First-principles data

Q: What does transition-state theory on optB88-vdW//r2SCAN+rVV10 (no better than guessing on published processes) give for the initial uptake of bis(ethylcyclopentadienyl)ruthenium after the inhibitor 1,3-dimethylimidazol-2-ylidene (100 Pa; a layer with a one-molecule gap in each cell wherever it stays) on bare Ru(0001) versus amorphous Si3N4 with 4.3 NH2 and 4.3 NH per nm² (partial pressure of the precursor: 10 Pa) (remark: r2SCAN+rVV10 missed its lab check on sticking probabilities; first steps on ideal surfaces, not a film's selectivity; one patch of a glass that a learned potential made; the slab has a lower form; this approach missed its lab check on selectivity; uptake on Ru(0001) is rough; uptake on Si3N4 is rough)?
A: The log10[uptake rate on Ru(0001) / uptake rate on Si3N4] at 150 °C is 15.9, the log10[uptake rate on Ru(0001) / uptake rate on Si3N4] at 250 °C is 12.8 and the log10[uptake rate on Ru(0001) / uptake rate on Si3N4] at 350 °C is 10.8.